When the (110) surface of cubic Mn3Ga (Fm-3m) (4.0 Å film) is calculated with DFT-LDA (remark: not the ground state; doubtful: it includes the strain energy of another functional's geometry), the surface energy is 2.22 J/m². We ran r2SCAN meta-GGA on the neutral point defect C(i) in trigonal CuAl2 (P-3m1) (in the copper-rich limit, using a cell of 27 atoms) (remark: doubtful) and found that its formation energy is 1.54 eV. When NiAs-type nickel bismuthide (P63/mmc) is calculated with LAK, the density of states within about 0.4 eV of the Fermi level is 0.573 states/eV per atom. When a 2D sheet of hexagonal NbSe2 (niobium(IV) selenide) (P63/mmc) (thickness of 3 layers) is calculated with DFT-LDA, the work function is 5.27 eV. When the (100) surface of Ga2AlPAs2 (I-4m2) (7.9 Å film) is calculated with GGA-PBE (remark: doubtful: it includes the strain energy of another functional's geometry), the surface energy is 0.65 J/m². When Al2B4PN5 (C222) is calculated with r2SCAN+rVV10, the hole mass (harmonic mean over directions) is 0.671 m_e. We ran DFT-LDA on η2-CuAl and found that its density of states within about 0.4 eV of the Fermi level is 0.207 states/eV per atom. When trigonal AlGa3As4(11-20) surface (P3m1) (6.1 Å thick film) is calculated with GGA-PBEsol, the electron affinity is 4.40 eV. When tetragonal gamma-lithium aluminium oxide is calculated with HSE06 hybrid DFT, the theoretical smallest direct gap is 6.503 eV. When the neutral point defect Va(O) (next to 2 Al, 1 Ga and 1 Mg) in monoclinic Al3GaMg2O8 (C2/m) (calculated in a cell of 28 atoms) is calculated with GGA-PBE, the mean outward shift of the defect site's first shell of neighbours is -0.036 Å and the largest shift of a host atom is 0.618 Å. We ran HSE06 hybrid DFT on the neutral point defect Sb(Te) (next to 4 Bi and 2 Sb) in a sheet of BiSbTe3 (calculated in a cell of 20 atoms) and found that its work function is 5.27 eV. When Sn4Ge3C (P-43m) is calculated with GGA-PBEsol, the formation energy is 0.35 eV per atom.